Calculated properties

r²SCAN+rVV10 gives PbSnSeTe (Amm2) a maximum first-shell Se–neighbour separation r_max of 2.674 Å. r²SCAN+D3(BJ) predicts that ordered In₂Se₂.₅S₀.₅ (Cm) (+1.2% [010] uniaxial strain) has a maximum first-shell Se–neighbour separation r_max of 2.827 Å and a mean ε_trans of -0.338 %.